DFT results

amorphous SiO2 with 4.1 OH per nm², TiI4 adsorbed, 1.45 nm² cell
functional: rev-vdW-DF2//r2SCAN+rVV10
remark: not checked against measurements; one patch of a glass that a learned potential made; the slab has a lower form
molecular adsorption energy (negative if bound): -0.57 eV

amorphous Si₃N₄ surface with 4.3 NH₂ nm⁻² and 4.3 NH nm⁻², H2 adsorbed on a full inhibitor layer of HCOOH (bound by HCOOH + NH2* → CHO2* + NH3; 4.3 per nm²), 1.16 nm² surface unit cell
functional: HSE06-D3(BJ)//r2SCAN+rVV10
remark: r2SCAN+rVV10 missed its lab check on layers' densities and losses; one patch of a glass that a learned potential made; the slab has a lower form
molecular adsorption energy (negative if bound): -0.12 eV

bare (0001) face of ruthenium, bis(cyclopentadienyl)dihydridomolybdenum adsorbed, 1.01 nm² surface unit cell
functional: r2SCAN+rVV10
remark: crowded by its periodic images; the adsorbed molecule has a nearly broken bond
molecular adsorption energy (negative if bound): -4.31 eV

bare (110) face of molybdenum, Mo(CO)6 adsorbed on a full inhibitor layer of pyridine (bound by pyridine → C5H4N* + ½ H2; 4.6 per nm²), 1.54 nm² surface unit cell
functional: r2SCAN+rVV10
remark: not checked against measurements
molecular adsorption energy (negative if bound): -0.44 eV

a-HfO₂ with an OH site density of 6.7 sites/nm², (cyclopentadienyl)tris(dimethylamido)hafnium adsorbed on a full inhibitor layer of butanoic acid (bound by nPrCOOH + OH* → C4H7O2* + H2O; 5.0 per nm²), less one molecule per cell,, 1.19 nm² surface unit cell
functional: rev-vdW-DF2//r2SCAN+rVV10
remark: not checked against measurements; one patch of a glass that a learned potential made
molecular adsorption energy (negative if bound): -0.81 eV

a-Al₂O₃ with an OH site density of 7.2 sites/nm², 1,2-ethanedithiol adsorbed, 1.11 nm² surface unit cell
functional: rev-vdW-DF2//r2SCAN+rVV10
remark: not checked against measurements; one patch of a glass that a learned potential made; the slab has a lower form
molecular adsorption energy (negative if bound): -0.99 eV

Cu₂O(100) model of the Cu native oxide, with 5.6 bridging OH sites per nm², bis(ethylcyclopentadienyl)ruthenium adsorbed on a full inhibitor layer of butylphosphonic acid (bound by BuPO3H2 + OH* → PC4H10O3* + H2O; 5.6 per nm²), 1.43 nm² surface unit cell
functional: optB88-vdW//r2SCAN+rVV10
remark: not checked against measurements; crowded by its periodic images
molecular adsorption energy (negative if bound): -0.70 eV

bare (110) face of tungsten, Mo(C6H6)2 adsorbed on a full inhibitor layer of (dimethylamino)trimethylsilane (bound by SiMe3(NMe2) → SiC5H14N* + ½ H2; 2.0 per nm²), 1.48 nm² surface unit cell
functional: rev-vdW-DF2//r2SCAN+rVV10
remark: not checked against measurements; a structure isn't fully relaxed; it binds more strongly between the inhibitors; the adsorbed precursor has a lower state, perhaps behind a barrier
molecular adsorption energy (negative if bound): -0.45 eV